First-principles data

With OFR2, we obtain for Fe substituting for Ni (site 2 of 2) in α-NiMoO4 [C2/m] (1 in 4) a net spin moment of the cell of 10 μB and a largest spin moment on one atom of 3.564 μB.
With r2SCAN, we obtain for a (112̄0)-oriented surface of InGeGaTe₃ [P3m1, trigonal] (6.3 Å thick) (remark: doubtful: it includes the strain energy of another functional's geometry) a surface energy of 0.29 J/m2.